formula  case  functional  remark  result
gaseous Mo(PF3)3  name: tris(trifluorophosphine)molybdenum  binary-encounter-Bethe (BEB) theory on Hartree-Fock orbitals with an ωB97M-V threshold  not checked against measurements; Hartree-Fock's electronic state may differ from DFT's  total ionisation cross section σ_ion for 10 eV electrons 0.408 Å²; total ionisation cross section σ_ion for 12 eV electrons 1.25 Å²; total ionisation cross section σ_ion for 15 eV electrons 2.46 Å²; total ionisation cross section σ_ion for 20 eV electrons 4.73 Å²; total ionisation cross section σ_ion for 30 eV electrons 10.6 Å²; total ionisation cross section σ_ion for 50 eV electrons 16.8 Å²
Mo(C6H6)(CO)2* dissociation into Mo(CO)2* and C6H6* on Mo(110)  -  RPBE//rev-vdW-DF2  this method puts whole depositions too far uphill  reaction energy with each species adsorbed separately 0.14 eV
clean wurtzite ZnO(10-10) surface  reaction ZnCl2(N2H4)* + 2 H* (on O) → Zn vacancy holding 2 H + ZnCl2(N2H4)(g) at a top Zn atom (originally bonded to 3 O), 1.34 nm² cell  HSE06-D3(BJ)//r2SCAN+rVV10  not checked against measurements; a state may be metastable  energy required for desorption of the etch product 3.86 eV
isolated neutral C–Cr diatomic system  lowest electronic state found, relative to the separate atoms  scalar-relativistic ωB97M-V  not checked against measurements  interatomic potential at 0.35 Å 870.8 eV; interatomic potential at 0.4 Å 626.6 eV; interatomic potential at 0.45 Å 462.6 eV; interatomic potential at 0.5 Å 343.5 eV; interatomic potential at 0.6 Å 186.5 eV; interatomic potential at 0.7 Å 101.6 eV